[r2SCAN] Sn6Mn6Nd in #71: Bader partial charge averaged over Nd sites = 1.35 e, Bader partial charge averaged over Mn sites = 0.30 e, Bader partial charge averaged over Sn sites = -0.53 e
[r²SCAN+rVV10] Ho2Te5 in #63: Bader partial charge averaged over Ho sites = 1.75 e, Bader partial charge averaged over Te sites = -0.70 e
[r²SCAN+rVV10] NpU2K2S6 in #12: Bader partial charge averaged over K sites = 0.82 e, Bader partial charge averaged over U sites = 2.02 e, Bader partial charge averaged over Np sites = 1.89 e, Bader partial charge averaged over S sites = -1.26 e
[r²SCAN+rVV10] NbK2I8 in #12: Bader partial charge averaged over K sites = 0.84 e, Bader partial charge averaged over Nb sites = 1.78 e, Bader partial charge averaged over I sites = -0.43 e
[r2SCAN] Zn3CaGe2 in #12: Bader partial charge averaged over Ca sites = 1.41 e, Bader partial charge averaged over Zn sites = 0.13 e, Bader partial charge averaged over Ge sites = -0.90 e
[r²SCAN+rVV10] C12H8CdN4O2 in #14: Bader partial charge averaged over Cd sites = 1.31 e, Bader partial charge averaged over C sites = 0.41 e, Bader partial charge averaged over O sites = -1.24 e, Bader partial charge averaged over N sites = -1.10 e, Bader partial charge averaged over H sites = 0.08 e
[r2SCAN] Fe2Nb2Y in #139: Bader partial charge averaged over Y sites = 1.63 e, Bader partial charge averaged over Nb sites = 0.45 e, Bader partial charge averaged over Fe sites = -1.26 e
[r2SCAN] PbBaSi3O9 in #188: Bader partial charge averaged over Ba sites = 1.72 e, Bader partial charge averaged over Pb sites = 2.34 e, Bader partial charge averaged over Si sites = 3.33 e, Bader partial charge averaged over O sites = -1.56 e
[r2SCAN] Pt8Ca3Sb in #160: Bader partial charge averaged over Ca sites = 1.43 e, Bader partial charge averaged over Pt sites = -0.59 e, Bader partial charge averaged over Sb sites = 0.41 e
[r2SCAN] HgCuSeCl in #55: Bader partial charge averaged over Cu sites = 0.49 e, Bader partial charge averaged over Hg sites = 0.54 e, Bader partial charge averaged over Se sites = -0.38 e, Bader partial charge averaged over Cl sites = -0.65 e
[r2SCAN] Bi4MgP8O28 in #1: Bader partial charge averaged over Bi sites = 2.32 e, Bader partial charge averaged over Mg sites = 1.78 e, Bader partial charge averaged over P sites = 3.88 e, Bader partial charge averaged over O sites = -1.50 e
[r2SCAN] Ir5Ta4Mg in #123: Bader partial charge averaged over Mg sites = 1.60 e, Bader partial charge averaged over Ta sites = 1.39 e, Bader partial charge averaged over Ir sites = -1.43 e
[r2SCAN] CaSr2Ba8 in #12: Bader partial charge averaged over Ba sites = 0.21 e, Bader partial charge averaged over Sr sites = -0.31 e, Bader partial charge averaged over Ca sites = -1.05 e
[r²SCAN+rVV10] C13H16O4S2 in P21: Bader partial charge averaged over C sites = -0.07 e, Bader partial charge averaged over H sites = 0.08 e, Bader partial charge averaged over O sites = -1.38 e, Bader partial charge averaged over S sites = 2.62 e
[r2SCAN] Sr2Pt4Al5 in Fmmm: Bader partial charge averaged over Sr sites = 1.42 e, Bader partial charge averaged over Pt sites = -2.97 e, Bader partial charge averaged over Al sites = 1.81 e
[r2SCAN] Rb3Ag(SeO4)2 in P-3m1: Bader partial charge averaged over Rb sites = 0.89 e, Bader partial charge averaged over Ag sites = 0.81 e, Bader partial charge averaged over Se sites = 2.91 e, Bader partial charge averaged over O sites = -1.16 e
[r²SCAN+rVV10] RbLaTeSe in R3m: Bader partial charge averaged over Rb sites = 0.78 e, Bader partial charge averaged over La sites = 1.81 e, Bader partial charge averaged over Te sites = -1.26 e, Bader partial charge averaged over Se sites = -1.34 e
[r2SCAN] InZn2Ti2 in #65: Bader partial charge averaged over Ti sites = 1.06 e, Bader partial charge averaged over Zn sites = -0.67 e, Bader partial charge averaged over In sites = -0.79 e
[r2SCAN] CuK2RbF6 in #14: Bader partial charge averaged over Rb sites = 0.91 e, Bader partial charge averaged over K sites = 0.90 e, Bader partial charge averaged over Cu sites = 1.75 e, Bader partial charge averaged over F sites = -0.74 e
[r2SCAN] ZnRh3La2Ge4 in #115: Bader partial charge averaged over La sites = 1.58 e, Bader partial charge averaged over Rh sites = -0.89 e, Bader partial charge averaged over Zn sites = 0.13 e, Bader partial charge averaged over Ge sites = -0.16 e
[r2SCAN] Sr2ZnAl in P21/m: Bader partial charge averaged over Sr sites = 1.26 e, Bader partial charge averaged over Zn sites = -1.65 e, Bader partial charge averaged over Al sites = -0.87 e
[r2SCAN] Ga3Pd4MgSr2 in #115: Bader partial charge averaged over Sr sites = 1.40 e, Bader partial charge averaged over Mg sites = 1.47 e, Bader partial charge averaged over Pd sites = -1.14 e, Bader partial charge averaged over Ga sites = 0.09 e
[r2SCAN] Y5Ge2Bi in I4/mcm: Bader partial charge averaged over Y sites = 1.37 e, Bader partial charge averaged over Ge sites = -2.21 e, Bader partial charge averaged over Bi sites = -2.11 e
[r²SCAN+U] PuRb2CsF6 in #14: Bader partial charge averaged over Cs sites = 0.92 e, Bader partial charge averaged over Rb sites = 0.91 e, Bader partial charge averaged over Pu sites = 2.28 e, Bader partial charge averaged over F sites = -0.83 e